Compound & Space group & System & Method & Remark & Result \\
\hline
cubic SnTe & - & S$_{Te}$ defect, 6.25% S doping & r2SCANh & doubtful: the cells may differ in a second way, such as a distortion that only some of them made, so their differences needn't come from the stated change & calculated energy separation between the highest filled and lowest empty states 0.485 eV \\
Ga$_3$InP$_2$Sb$_2$ & P$\bar{4}$m2, #115 & neutral P$_{In}$ defect, supercell of 32 atoms & r2SCAN+SOC & - & calculated energy separation between the highest filled and lowest empty states 0.000 eV \\
ScAl5N6 & P31m & neutral Al vacancy (site 1 of 2), 36-atom cell & CAM-B3LYP & - & calculated energy separation between the highest filled and lowest empty states 4.398 eV; M$_{tot}$ per cell 3 μ_B; maximum site-projected spin moment 0.672 μ_B \\
MoO$_3$-II & P2$_1$/m, #11 & Si$_{Mo}$ defect, 1-in-8 replacement & optB86b-vdW & - & calculated energy separation between the highest filled and lowest empty states 0.168 eV \\
Ba2SrV2O8 & R-3m & neutral O interstitial, 26-atom cell & r2SCAN0 & - & calculated energy separation between the highest filled and lowest empty states 3.251 eV; M$_{tot}$ per cell 2 μ_B; maximum site-projected spin moment 1.293 μ_B \\
RuLaSbO$_6$ & P312, #149 & - & r2SCAN+rVV10 & - & calculated energy separation between the highest filled and lowest empty states 0.108 eV \\
FeSO$_4$F & C2/c, #15 & N$_{O}$ defect (site 1 of 2), 1-in-16 replacement & LDA+U & not the ground state & calculated energy separation between the highest filled and lowest empty states 0.153 eV \\
AuRbTe & P6$_3$/mmc, #194 & - & vdW-DF & - & calculated energy separation between the highest filled and lowest empty states 0.000 eV \\